an extra Ca atom in amorphous SiO2 of ordinary density, built by bond switching (charge +2, mean over cells) was studied in r2SCAN (remark: not checked against measurements; the glass is a bond-switching model), where its barrier to migrate 10 Å from its lowest site equals 1.04 eV.

The reaction Cl* + H* → HCl(g) (recombinative desorption; both atoms leave one Si atom) with both atoms from the first of two neighbouring top atoms that aren't dimerised (SiH-Cl and SiH-H) on otherwise hydrogen-covered silicon (001)-(2×1) surface (in-plane supercell area 2.36 nm²) was studied in r2SCAN+rVV10 (remark: not checked against measurements), where its reaction energy (to the separated products) equals 2.48 eV, its reaction energy (to the adsorbed products, before desorption) equals 2.18 eV and its desorption energy of the gaseous product equals 0.30 eV.

Within DD-r2SCAN, an antimony dopant on a silicon site adjacent to a hydrogen interstitial in zinc-blende SiGe (ordered alloy, total magnetic moment 0 μB for q = +2 and 1 μB for q = +1, metastable configuration for q = +1) (remark: one charge is never the lowest (negative U); the pair isn't bound at some charges; such values missed their lab check) is found to have a relaxation energy (charge +2, from the geometry of charge +1) of 0.07 eV, a Huang Rhys factor (charge +2, from the geometry of charge +1) of 3.4, an effective phonon energy (charge +2, along the +2/+1 configuration coordinate) of 21 meV, a relaxation energy (charge +1, from the geometry of charge +2) of 0.07 eV, a Huang Rhys factor (charge +1, from the geometry of charge +2) of 3.4 and an effective phonon energy (charge +1, along the +2/+1 configuration coordinate) of 21 meV.

the gas-phase dissociative ionization e⁻ + WO2(OH) → WO2⁺ + OH + 2 e⁻ was studied in ωB97M-V//ωB97X-D3(BJ) (remark: not checked against measurements), where its thermochemical threshold energy at 0 K equals 14.15 eV.